| Formula | System | Theory | Remark | Result |
|---|---|---|---|---|
| free-standing (-111) slab of monoclinic (P21/c) ZrO₂ with 5 cation layers | 4 O replaced by 2 F apiece on each surface per 44 Å² cell | r²SCAN+rVV10 | not checked against measurements; the k-mesh can miss a band edge | ionization energy averaged over both surfaces 9.80 eV; electron affinity E_vac − E_C (avg. of both sides) 5.50 eV; computed energy band gap (counting any surface states) 4.30 eV |
| free-standing (111) slab of monoclinic (P21/c) Hf₀.₅Zr₀.₅O₂ with 5 cation layers | Hf/Zr alternating plane by plane, after adsorption of 2 H₂O per side per 49 Å² cell | r²SCAN+rVV10 | the same calculation in HSE06 missed its lab check; sensitive to the arrangement of H; the k-mesh can miss a band edge | bulk-based ionization potential (IP) of the surface with higher E_vac 6.87 eV; bulk-based ionization potential (IP) of the surface with lower E_vac 6.84 eV |
| a free-standing (011) film of 8 cation layers cut from polar orthorhombic (Pca21) HfO2 | polar axis c, 1×2 cell, with 1 × (F⁻ added on the positive face and O replaced by F on the negative face) per 74 Å² cell | r²SCAN+rVV10 | not checked against measurements; the k-mesh can miss a band edge | ionization energy at the positive polar face 6.82 eV; ionization energy (IE) at the face with negative polarization charge 7.21 eV; P+ surface electron affinity 2.86 eV; E_vac − E_CBM at the negative polar face 3.25 eV; computed energy band gap (counting any surface states) 3.96 eV |
| free-standing (110) film of 3 cation layers cut from zinc blende (F-43m) AlN | indices in the a, b, c = 4.4, 4.4, 4.4 Å setting, adsorbate-free | HSE06 on r²SCAN+rVV10 geometries | this method missed its lab check; the k-mesh can miss a band edge | mean bulk-based ionization potential (IP) of the top and bottom surfaces 6.73 eV |
| unsupported (100) nanosheet comprising 6 cationic layers of orthorhombic Pca21-HfO₂ | polar axis c, 1×2 cell, bare, doped with 1 Si for Hf per 51 Å² cell, dopants in the outermost cation layer | one-shot HSE06 on r²SCAN+rVV10 orbitals and geometries | not checked against measurements; the doped film is only metastable; the k-mesh can miss a band edge | dopant-side surface ionization potential 8.35 eV; ionization energy at the surface far from the dopants 8.39 eV; χ (dopant-side surface) 2.85 eV; χ (surface far from the dopants) 2.89 eV; computed energy band gap (counting any surface states) 5.50 eV |